Formula & Symmetry & System & Functional & Density of states within about 0.4 eV of the Fermi energy [states/eV per atom] \\
\hline
B1 La2 Pd1 Pt6 & No. 166 & Ni at the Pt position ($\mathrm{Ni_{Pt}}$), 1 in 24 & rev-vdW-DF2 & 0.519 \\
Al7 Cu2 La1 Y2 & No. 12 & neutral antisite La on the Y sublattice ($\mathrm{La_{Y}}$), 36-atom cell & r2SCAN meta-GGA & 0.383 \\
Al3 Cu1 La3 Si2 & No. 157 & neutral Al vacancy ($\mathrm{V_{Al}}$), 27-atom cell & vdW-DF-cx & 0.485 \\
Pt3 Ti2 Zr3 & No. 193 & - & mTASK & 0.721 \\